DFT results

amorphous Ga-Zn-O with Ga:Zn = 1:2, Zn atom (neighbours O at 1.94, 1.96, 2.05 and 2.14 Å; nearest metal Ga at 2.89 Å; 5.11 Å from the defect) at an O vacancy with one H 2.9 Å away (charge 0; as H on metal; the missing O was bonded to 1 Ga and 3 Zn; the metals nearest to the vacant site are Zn at 1.7 Å, Zn at 1.9 Å, Ga at 3.4 Å, Zn at 3.4 Å and Ga at 3.6 Å) / LAK on r2SCAN geometries (remark: not checked against measurements; a learned potential made the glass; the isotropic part lacks core polarization; this form is never the stable one in HSE06) / isotropic ⁶⁷Zn hyperfine coupling constant: 7.4 MHz / smallest-magnitude principal value of the ⁶⁷Zn hyperfine tensor: 7.1 MHz / ⁶⁷Zn hyperfine tensor eigenvalue of second-largest magnitude: 7.2 MHz / ⁶⁷Zn HFC tensor principal value of greatest magnitude: 7.9 MHz